Computed values

| Formula | Space group | Case | Method | Remark | Result |
|---|---|---|---|---|---|
| magnesium pyrovanadate | C2/m | neutral vacancy on the O sublattice (4-fold site), 33-atom cell, from the pure elements | LDA | doubtful: it includes the strain energy of another functional's geometry | energy of formation 5.24 eV |
| Cu3 Sn1 | I4/mmm | (100) face, 9.6 Å film | r²SCAN | - | nearest-neighbor distance averaged over all atoms 2.597 Å; film thickness t from the outermost nuclear positions 8.280 Å; minimum atomic pair distance r_min 2.516 Å |
| nickel tantalate | P4₂/mnm | substitutional Au impurity at the Ta site, 1 in 8 | GGA-PBEsol | - | total spin moment per cell 8 Bohr magnetons; maximum site-projected spin moment 1.557 Bohr magnetons |
| monoclinic indium orthovanadate | C2/m | substitutional Pb impurity at the In site (site 1 of 2), 1 in 4 | HSE06 | - | calculated maximum gap around the Fermi energy 1.898 eV; calculated HOMO-LUMO gap 1.009 eV; total spin moment per cell 1 Bohr magnetons; maximum site-projected spin moment 0.214 Bohr magnetons |